When a neutral Nb vacancy (site 2 of 4) in Nb4AsP3 [Cm] (24-atom cell) is calculated with AM05, the electronic density of states near the Fermi level (within about 0.4 eV) is 0.521 states/eV per atom.
When IrO$_2$ [P4$_2$/mnm, No. 136] is calculated with rev-vdW-DF2, the electronic density of states near the Fermi level (within about 0.4 eV) is 0.470 states/eV per atom.
We ran DFT (PBEsol) on Ru$_9$Nb$_2$Ta [P-3m1, No. 164] and found that its electronic density of states near the Fermi level (within about 0.4 eV) is 1.097 states/eV per atom.
We ran TPSS on WMoReO$_9$ [P3m1, No. 156] and found that its electronic density of states near the Fermi level (within about 0.4 eV) is 0.139 states/eV per atom.
When a neutral C vacancy in ZrWAlC [P-6m2] (32-atom cell) is calculated with DFT (r2SCAN), the electronic density of states near the Fermi level (within about 0.4 eV) is 0.539 states/eV per atom.
When RuCoRh [P3m1] is calculated with LAK, the electronic density of states near the Fermi level (within about 0.4 eV) is 1.065 states/eV per atom, the spin polarization P close to the Fermi level is -13.34 % and the largest local magnetic moment (spin contribution) is 2.067 μB.
When a neutral missing Ge atom (site 4 of 4) in ordered Sn$_{0.75}$Si$_{1.25}$GeC [P3m1, No. 156] (48-atom supercell) is calculated with DFT-LDA (remark: doubtful: the cells may differ in a second way, such as a distortion that only some of them made, so their differences needn't come from the stated change), the electronic density of states near the Fermi level (within about 0.4 eV) is 0.122 states/eV per atom.
We ran RPBE on Pd$_3$Sb$_2$Se$_2$ [C2/m, No. 12] and found that its electronic density of states near the Fermi level (within about 0.4 eV) is 0.358 states/eV per atom.
When a substitutional B impurity at the C site in Si$_2$CGe [P3m1, No. 156] (1 of 9 replaced) is calculated with GFN1-xTB (tight binding), the electronic density of states near the Fermi level (within about 0.4 eV) is 0.104 states/eV per atom.
We ran DFT (PBE) on ZrHf5C6 [C2/m] and found that its electronic density of states near the Fermi level (within about 0.4 eV) is 0.149 states/eV per atom.
When a neutral missing N atom (site 2 of 3) in ZrHf$_5$N$_6$ [P-6m2, No. 187] (48-atom supercell) is calculated with DFT (r2SCAN), the electronic density of states near the Fermi level (within about 0.4 eV) is 0.254 states/eV per atom.
We ran DFT (PBEsol) on the MgLi$_2$ (100) surface [Cmcm, No. 63] (9.8 Å thick) and found that its electronic density of states near the Fermi level (within about 0.4 eV) is 0.536 states/eV per atom.
We ran r2SCAN+D3(BJ) on a neutral S vacancy (4-fold site) in Li6SiWS8 [P-42m] (32-atom cell) (remark: doubtful: the average over energy may be far from the value at the Fermi level itself, and can even change the other way) and found that its electronic density of states near the Fermi level (within about 0.4 eV) is 0.275 states/eV per atom.
When a neutral Zr-on-Ta antisite defect (next to 4 Si, 7 Ta and 4 Zr) in Ta$_3$ZrSi$_2$ [Pmc2$_1$, No. 26] (24-atom supercell) is calculated with DFT (PBE), the electronic density of states near the Fermi level (within about 0.4 eV) is 0.576 states/eV per atom.
We ran SCAN on a substitutional Bi impurity at the Nb site in NbO [Pm-3m, No. 221] (1 of 12 replaced) and found that its electronic density of states near the Fermi level (within about 0.4 eV) is 0.347 states/eV per atom.
We ran DFT (r2SCAN) on PbLa$_6$Mg [P1, No. 1] and found that its electronic density of states near the Fermi level (within about 0.4 eV) is 1.184 states/eV per atom.
When a substitutional Zn impurity at the Ga site in GaInSe$_3$ [R32, No. 155] (1 of 6 replaced) is calculated with DFT (PBEsol), the electronic density of states near the Fermi level (within about 0.4 eV) is 0.445 states/eV per atom.
We ran DFT (PBEsol) on PtGe$_2$ [Pnnm, No. 58] and found that its electronic density of states near the Fermi level (within about 0.4 eV) is 0.362 states/eV per atom.
When a neutral S-on-W antisite defect (site 2 of 2) in MoW$_2$TaS$_8$ [P3m1, No. 156] (36-atom supercell) is calculated with PBE+D3(BJ), the electronic density of states near the Fermi level (within about 0.4 eV) is 0.240 states/eV per atom.
We ran DFT (PBEsol) on the neutral Cu interstitial in Cd$_3$SeTe$_2$ [C2, No. 5] (24-atom supercell) and found that its electronic density of states near the Fermi level (within about 0.4 eV) is 0.153 states/eV per atom.
When VNbO4 [F222] is calculated with DFT (PBEsol), the electronic density of states near the Fermi level (within about 0.4 eV) is 0.536 states/eV per atom, the spin polarization P close to the Fermi level is 88.14 % and the largest local magnetic moment (spin contribution) is 1.647 μB.
We ran rev-vdW-DF2 on TaWTe4 [P-6m2] and found that its electronic density of states near the Fermi level (within about 0.4 eV) is 0.449 states/eV per atom.
We ran DFT (r2SCAN) on a substitutional Zr impurity at the Hf site in Hf$_2$SiAs$_3$ [P-4m2, No. 115] (25% Zr-doped) and found that its electronic density of states near the Fermi level (within about 0.4 eV) is 0.283 states/eV per atom.
We ran DFT (r2SCAN) on Ge substituting for B (site 3 of 5) in GaB5P3As3 [P3m1] (1 in 15) and found that its electronic density of states near the Fermi level (within about 0.4 eV) is 0.118 states/eV per atom.
When GaCuTe$_2$ [R-3m, No. 166] is calculated with DFT (r2SCAN), the electronic density of states near the Fermi level (within about 0.4 eV) is 0.518 states/eV per atom.
We ran DFT (PBEsol) on the neutral He interstitial in Sc$_2$BC$_2$ [I4/mmm, No. 139] (25-atom supercell) and found that its electronic density of states near the Fermi level (within about 0.4 eV) is 0.326 states/eV per atom.
When ullmannite-type PdSbSe is calculated with DFT (PBEsol), the electronic density of states near the Fermi level (within about 0.4 eV) is 0.400 states/eV per atom.
When a neutral Zr vacancy in HfZrTiN3 [P3m1] (24-atom cell) is calculated with optB88-vdW, the electronic density of states near the Fermi level (within about 0.4 eV) is 0.322 states/eV per atom.
When a neutral Nb-on-Ti antisite defect in Mo$_4$Nb$_2$Ti [Cm, No. 8] (28-atom supercell) is calculated with DFT (r2SCAN), the electronic density of states near the Fermi level (within about 0.4 eV) is 0.764 states/eV per atom.
We ran DFT (PBEsol) on N substituting for O in CuO [P42/mmc] (1 in 16) and found that its electronic density of states near the Fermi level (within about 0.4 eV) is 0.538 states/eV per atom.
We ran DFT (PBE) on Ga$_3$PtY [I-4m2, No. 119] and found that its electronic density of states near the Fermi level (within about 0.4 eV) is 0.390 states/eV per atom.
We ran DFT (PBE) on a neutral Co vacancy in CoSn2 [I4/mcm] (24-atom cell) and found that its electronic density of states near the Fermi level (within about 0.4 eV) is 0.609 states/eV per atom, its spin polarization P close to the Fermi level is -3.64 %, its cell spin magnetic moment is 1.132 μB and its largest local magnetic moment (spin contribution) is 0.339 μB.